Simulation summary

Calculations on a neutral Al vacancy (next to 3 P and 1 Sb) in Al6P2AsSb3 (P3m1) (48-atom cell, from the pure elements) with vdW-DF3-opt2 (remark: doubtful: it includes the strain energy of another functional's geometry) yield a formation energy of 3.14 eV.
Calculations on the (101) face of tetragonal V2Pt (I4/mmm, tetragonal) (12.9 Å thick layer) with HSE12 yield a work function of 4.47 eV.
With GGA-PBEsol, we obtain for the (100) face of tetragonal NbVB (I4/mmm, tetragonal) (9.9 Å thick layer) a density of states within about 0.2 eV of the Fermi level of 0.681 states/eV per atom.
Calculations on a neutral Te vacancy (next to 2 Nb and 1 Re) in NbReS2Te2 (Imm2) (36-atom cell, from the pure elements) with r2SCAN+SOC (remark: doubtful: it includes the strain energy of another functional's geometry) yield a formation energy of 1.70 eV.